Calculated properties

A Zn atom (bonded to 4 O; to 5 O without the defect; 2.38 Å from the defect) at an O vacancy holding one H (charge -1; as H on metal; the missing O was bonded to 2 In and 1 Zn; nearest metals In at 2.0 Å, In at 2.1 Å, Zn at 2.4 Å, Ga at 2.8 Å and Ga at 2.9 Å) in amorphous InGaZnO₄ (a-InGaZnO₄) was studied in DFT (r2SCAN) (remark: such values missed their lab check; a learned potential made the glass; metals trap two of the electrons, and in HSE06 such forms are almost never as stable as charge +1), where its quadrupole coupling C_Q of ⁶⁷Zn equals 36.2 MHz and its field-gradient asymmetry η equals 0.69.